Q: What does RPBE on r2SCAN geometries give for vacancy-mediated La diffusion in ScAl [No. 221] (substituting for Sc, as a complex with a vacant Sc site) (remark: not checked against measurements; may not be converged with the cell's size)?
A: The solute–vacancy binding energy (positive = attractive) is 0.22 eV.

Q: What does r2SCAN give for vacancy-mediated La diffusion in Ru2Al3 [No. 139] (substituting for Ru, as a complex with a vacant Ru site) (remark: not checked against measurements)?
A: The solute–vacancy binding energy (positive = attractive) is 1.76 eV.

Task: estimate the optB86b-vdW on r2SCAN geometries result for vacancy-mediated Co diffusion in ZrSi2 (zirconium disilicide) [No. 63] (on Si's site, paired with a Si vacancy, axes c < a < b) (remark: not checked against measurements).
Answer: solute–vacancy binding energy (positive = attractive) 0.74 eV

Q: What does r2SCAN give for vacancy-mediated Os diffusion in V2AlC (vanadium aluminum carbide) [No. 194] (substituting for Al, as a complex with a vacant Al site) (remark: not checked against measurements)?
A: The solute–vacancy binding energy (positive = attractive) is 0.03 eV.